Simulation summary

Calculations on the reaction Si-H + HBr → Si-Br + H2 of one molecule with one Si-H bond in hydrogenated a-SiCN containing 39 atom % H (Si36N22C28H54 supercell) (at one 1.5 Å bond picked as typical, with the attacked Si bonded to 1 H, 1 N and 2 C, and the leaving H to 1 Si) with r2SCAN on r2SCAN+rVV10 geometries (remark: barely checked against measurements; the glass is a bond-switching model; probably about 0.2 eV too low, to judge by coupled cluster on molecules) yield a TS energy (relative to the isolated molecule and bare glass) of 1.01 eV and an activation energy relative to the molecule's lowest-energy state next to the bond of 1.24 eV.